Computed values

Q: What does DFT (r2SCAN) give for BaSiI [I-4]?
A: The atomic volume is 43 Å3/atom.

Task: estimate the DFT (r2SCAN) result for Mg2ReNi6H9 [P-31m].
Answer: atomic volume 7 Å3/atom

Q: What does r2SCAN+rVV10 give for Mg5Te4S [I-4m2]?
A: The calculated density is 3.57 g/cm^3, the decomposition energy ΔEd (compound minus competing phases) is 38 meV per atom and the cohesive energy of the solid is 3.34 eV per atom.

Q: What does r2SCAN+rVV10 give for KAlSnSb2 [P3m1]?
A: The calculated density is 4.24 g/cm^3, the decomposition energy ΔEd (compound minus competing phases) is 34 meV per atom and the cohesive energy of the solid is 3.06 eV per atom.

Task: estimate the DFT (r2SCAN) result for Ag2InGaTe2Se2 [C2].
Answer: total magnetic moment per atom 0.0 μB per atom

Task: estimate the HSE06+D3 result for HgZnTe2 [I-42d].
Answer: calculated direct band gap 1.17 eV, calculated SOC-corrected band gap 0.87 eV, calculated density 7.15 g/cm^3 and decomposition energy ΔEd (compound minus competing phases) 2 meV per atom

Task: estimate the DFT (r2SCAN) result for ScPSe4 [P2_1].
Answer: calculated Kane energy parameter of the lowest vertical band-to-band transition 0.06 eV

Task: estimate the hybrid DFT (HSE06) result for Ba2TiO4 [P21/c] (temperature: 300).
Answer: largest principal value of the lattice thermal conductivity tensor at room temperature (HSE06, phonon BTE) 1.29 W/(m K), average isotopically pure lattice thermal conductivity at room temperature (BTE, HSE06) 1.08 W/(m K), proportion of heat-carrying phonon scattering due to 4-phonon interactions at room temperature (Peierls-Boltzmann equation, HSE06 hybrid functional) 16.3 %, MFP below which phonons contribute 50% of κ_lat at room temperature (HSE06, BTE) 10.0 nm, κ_lat (a axis, 300 K, HSE06 BTE) 1.00 W/(m K) and κL along b at room temperature (BTE, HSE06) 1.29 W/(m K)

Q: What does DFT (r2SCAN) give for TlGa3O6 [Cm] (temperature: 300, carriers: electrons, doping: 19)?
A: The AMSET input longitudinal modulus is 214 GPa.

Task: estimate the DFT (r2SCAN) result for LiAlH4 (lithium alanate) [Cmmm].
Answer: heat of formation -0.2 eV per atom
In the lab, LiAlH4 (P21/c) shows a formation enthalpy of -117 kJ/mol (298 K).

Q: What does hybrid DFT (HSE06) give for PN2H (phosphorus nitride imide) [I2_12_12_1]?
A: The calculated direct band gap is 6.40 eV, the calculated density is 2.51 g/cm^3 and the decomposition energy ΔEd (compound minus competing phases) is -38 meV per atom.

Q: What does DFT (r2SCAN) give for the (151) surface of Sc2NbB5 [Cmcm]?
A: The E_vac − EF is 3.9 eV.